According to r2SCAN (VASP), Ru-site In at the (111) ISF in Ru [Fm-3m, #225] (remark: not checked against measurements; the reference site may not be converged) has a segregation energy (on the site nearest the fault plane, negative if bound) of 0.768 eV and a segregation energy (on the lowest site near the fault, negative if bound) of -0.091 eV.
At the RPBE on rescaled rev-vdW-DF2 geometries level, Ga in place of one Si atom 3.0 Å below the Co/Si-terminated CoSi(100) surface (remark: the same calculation in rev-vdW-DF2 missed its lab check on pure metals) shows a segregation energy (from the like site 4.4 Å deep, negative if this site is favored) of 0.00 eV.